Simulation summary

We ran DFT-r2SCAN on KPd$_{8}$Se$_{4}$Br$_{8}$ [No. 115] and found that its calculated band gap is 0.0 eV. When the (011) surface of K15Ga7Al8O27(NH)(OH)F3 [P1] is calculated with DFT-r2SCAN (remark: may be polar), the surface energy is 0.9 J/m2. When Ni$_{4}$Cu$_{7}$Zn [No. 173] is calculated with DFT-r2SCAN, the bulk modulus is 178 GPa. We ran r²SCAN, against HSE06's band edges on arsenic incorporated on the selenium sublattice ($\mathrm{As_{Se}}$) in CsCdScSe$_{3}$ [No. 63] and found that its defect's donor level, below the conduction-band bottom is 1.79 eV, its defect's acceptor level, above the valence-band top is 1.01 eV, its defect's deepest level, from the nearer band edge is 1.01 eV, its peak of the defect's emission is 0.88 eV and its defect's classical barrier to capture is 0.25 eV. When Mg2CdZn2S5 [P21] is calculated with DFT-HSE06, the calculated least direct gap is 3.56 eV. We ran DD-RSH-CAM with spin-orbit coupling on Mg$_{3}$Be$_{4}$Te$_{7}$ [No. 4] and found that its calculated band gap is 3.3 eV. When Re$_{10}$OsC$_{3}$N$_{2}$ [No. 187] (rich: C) is calculated with DFT-r2SCAN, the surface energy of the lowest termination of the easiest face at the C-rich limit is 1.26 J/m² and the work function of the lowest termination of the easiest face at the C-rich limit is 6.86 eV. We ran r²SCAN (on a learned potential's structures, which DFT didn't relax again where its forces were small, with any size correction from that potential's own relaxations) on Mg$_{10}$In$_{2}$O$_{13}$ [No. 2] (ion: Cu, by: interstitial, directions: 1) and found that its migration barrier for interstitial Cu along the easiest path is 4.17 eV. We ran RPBE on the (001) facet of Zr$_{2}$SiAsSe$_{2}$ [No. 115] (slab: large) and found that its adsorption energy of H by RPBE is 0.77 eV, its adsorption energy of O by RPBE is 0.96 eV and its adsorption energy of H less that of O by RPBE is -0.19 eV. We ran DFT-r2SCAN on Ba$_{2}$Y$_{2}$Ni$_{4}$Ir$_{3}$ [No. 12] and found that its volume is 21 Å³/atom. When LiZn2F5 [Cmcm] is calculated with DFT-HSE06, the calculated least direct gap is 6.92 eV. When BaCu$_{2}$O$_{4}$ [No. 65] is calculated with DFT-r2SCAN, the mean surface energy of the equilibrium shape is 0.49 J/m², the share of the equilibrium shape on its main form of face is 76 %, the flatness of the equilibrium shape is 1.48, the elongation of the equilibrium shape is 1.51, the sphericity of the equilibrium shape is 0.78 and the formation energy of a 5 nm particle is -1.373 eV per atom. When SrLu5Al5SiO18 [P21] is calculated with DFT-r2SCAN, the energy of formation is -3.5 eV/atom. In the lab, Ge (Fd-3m) shows a shear modulus of 55 GPa (polycrystal, 298 K) and a Young's modulus of 133 GPa (polycrystal, 298 K). When germanium [No. 217] is calculated with r²SCAN+rVV10, the shear modulus is 44 GPa and the Young's modulus is 108 GPa. When La$_{4}$Ni$_{3}$ [No. 220] (face: (1 0 0)) is calculated with PBEsol, with faces that a learned potential relaxed and DFT didn't, the formation energy of a 5 nm particle, from slabs that a learned potential relaxed and DFT didn't is -0.026 eV per atom. When Na$_{2}$BN [No. 44] is calculated with DFT-r2SCAN, the volume is 18 Å³/atom. We ran DFT-r2SCAN on the (112) facet of TiZnGa$_{2}$ [No. 131] and found that its work function is 4.5 eV. We ran DFT-r2SCAN on the (10-12) facet of YCrTeO$_{6}$ [No. 163] (on: cation) (remark: with the H2O split) and found that its adsorption energy of H2O on a metal or metalloid ion is -1.57 eV and its adsorption energy of H2O on a metal or metalloid ion less that of NH3 is -0.11 eV. When MnSb$_{2}$SiO$_{6}$ [No. 2] is calculated with r²SCAN+U, the largest atomic moment is 4.08 μB, the magnetisation is 0.00 T and the lead of parallel spins over the best other order is -49 meV per magnetic atom. When Rb$_{2}$LiLaH$_{6}$ [No. 225] is calculated with DFT-HSE06, the energy of formation is -0.2 eV/atom. We ran r²SCAN, harmonic on Ba$_{24}$HgHf$_{5}$O$_{36}$ [No. 2] and found that its lowest optical phonon at Γ (negative if imaginary) by r2SCAN is 41 cm⁻¹, its highest phonon at Γ without the LO shift by r2SCAN is 588 cm⁻¹, its lowest phonon among the waves that double the cell (negative if imaginary) by r2SCAN is 26 cm⁻¹, its most imaginary phonon (negative, or 0 if there is none) by r2SCAN is 0 cm⁻¹, its top of the phonon spectrum by r2SCAN is 588 cm⁻¹ and its mean phonon frequency by r2SCAN is 226 cm⁻¹. We ran DFT-HSE06 on CaHf$_{2}$GeO$_{7}$ [No. 63] and found that its calculated band gap is 6.1 eV. When BaSrGaTaO$_{6}$ [No. 216] is calculated with DFT-r2SCAN, the density is 7.47 g/cm³, the energy above competing phases is 8 meV/atom and the cohesive energy is 6.19 eV/atom. When LaCu$_{12}$Zn$_{5}$AlGe$_{5}$Se$_{24}$ [No. 5] is calculated with DFT-HSE06, the density is 5.36 g/cm³ and the energy above competing phases is 57 meV/atom.